First-principles data

* CuO2 (space group P42/mnm): LDA+U (remark: doubtful: it includes the strain energy of another functional's geometry) structural energy difference relative to the Cmcm form -21.21 meV atom⁻¹
* orthorhombic CuGeO3, [001], [100] shear strain component = +1.5%: rev-vdW-DF2 magnetic moment per atom 0.19 Bohr magnetons per atom